{"compound": "alpha-quartz silica", "system": "defect pair of a N dopant on an O site and a vacant O site, q = -1", "method": "r2SCAN meta-GGA", "⟨q_Bader⟩ over 3 O atoms at 3.3 Å from the defect centre [e]": -1.62, "net Bader charge of one oxygen atom located 3.5 Å from the centre of the defect [e]": -1.62, "⟨q_Bader⟩ over 2 O atoms at 3.7 Å from the defect centre [e]": -1.62, "net Bader charge of one oxygen atom located 3.9 Å from the centre of the defect [e]": -1.62, "⟨q_Bader⟩ over 2 O atoms at 4.3 Å from the defect centre [e]": -1.62}